1. CaZn2N2 (space group P-3m1): HSE06+D3 atomic volume 11.8 Å3/atom